DFT results

Mg₅PdSi (space group P4/mmm, No. 123); r2SCAN meta-GGA; hyperbolic bandwidth 0.00 eV; chroma √(a*² + b*²) 8; L* value 76; a* 3; CIELAB yellow-blue coordinate b* -7; minimum plasma energy over polarizations 4.12 eV